Formula	System	Functional	Remark	Result
SiMe4 adsorbed on Ge(100)-(2×1), with one H on each dimer atom	coverage 0.78 per nm², intact	rev-vdW-DF2//r²SCAN+rVV10	not checked against measurements	adsorption energy (negative if bound) -0.27 eV
HfCp(NMe2)3 adsorbed on bare TiN(111), ending in Ti	molecular adsorption, coverage 0.68 nm⁻²	rev-vdW-DF2	the same calculation in r2SCAN+rVV10 missed its lab check; partly dissociated, with a bond stretched by over 18%; at best metastable, as a reacted form is lower in r2SCAN+rVV10	adsorption energy (negative if bound) -3.33 eV
iPrOH adsorbed on bare InP(110)	molecular adsorption, coverage 0.68 nm⁻²	HSE06-D3//r²SCAN+rVV10	the same calculation in r2SCAN+rVV10 missed its lab check	adsorption energy (negative if bound) -1.14 eV
Ru(cymene)(tmm) adsorbed on Ru(0001)	cymene: p-cymene, tmm: trimethylenemethane	RPBE//rev-vdW-DF2	the same calculation in rev-vdW-DF2 missed its lab check	adsorption energy (negative if bound) 1.04 eV; formation energy (against Ru(s), CH4(g) and H2(g)) 17.42 eV
TiCl$_4$ on the AlN(10$\bar{1}$0) surface, terminated by F on the outermost Al and H on the outermost N, one per atom	molecular adsorption, coverage 1.08 nm⁻²	HSE06-D3//r²SCAN+rVV10	not checked against measurements	adsorption energy (negative if bound) -0.97 eV
SiCl$_4$ on the clean TiO$_2$-terminated tetragonal SrTiO$_3$(001) surface	molecular adsorption, coverage 0.83 nm⁻²	ωB97M-V//r²SCAN+rVV10	not checked against measurements; the real surface's reconstruction is left out; at best metastable, as a reacted form is lower in r2SCAN+rVV10	adsorption energy (negative if bound) -2.27 eV
AlMe2Cl adsorbed on 4H-SiC(0001), with one H on each top Si atom	molecular adsorption, coverage 1.02 nm⁻²	HSE06-D3//r²SCAN+rVV10	not checked against measurements; counts from the monomer, though the vapour can be largely dimers	adsorption energy (negative if bound) -0.55 eV
Al(CH$_2$CHCH$_2$)Cl$_2$ adsorbate on the Al/Co-terminated CoAl(110) facet	-	optB88-vdW//rev-vdW-DF2	the same calculation in rev-vdW-DF2 missed its lab check; some starts fell apart, so it may be short-lived	adsorption energy (negative if bound) -2.84 eV; formation energy (against Al(s), CH4(g), HCl(g) and H2(g)) -1.88 eV
CH$_2$CCH$_2$ on Si-terminated RhSi(011) in the MnP structure, indexed with b < a < c	-	rev-vdW-DF2	this method missed its lab check	adsorption energy (negative if bound) -1.84 eV; formation energy (against CH4(g) and H2(g)) 2.87 eV
SiH$_2$I$_2$/fluorinated w-ZnO(10$\bar{1}$0) (11.9 F nm⁻²)	molecular adsorption, coverage 0.75 nm⁻²	r²SCAN+rVV10	not checked against measurements; the surface is metastable, as it has a lower form; at best metastable, as a reacted form is lower in r2SCAN+rVV10	adsorption energy (negative if bound) -0.68 eV
cyclo[CH(SiCl$_3$)CHCHCHCH] adsorbed on Si-terminated C54-TiSi$_2$(111)	-	optB88-vdW//rev-vdW-DF2	the same calculation in rev-vdW-DF2 missed its lab check	adsorption energy (negative if bound) -0.90 eV; formation energy (against HCl(g), SiH4(g), CH4(g) and H2(g)) 2.42 eV
atomic O adsorbed on bare Cu(100)	coverage 0.99 per nm²	RPBE	the same calculation in r2SCAN+rVV10 missed its lab check	adsorption energy (negative if bound) -4.54 eV; adsorption energy (against half a free O2 molecule) -1.64 eV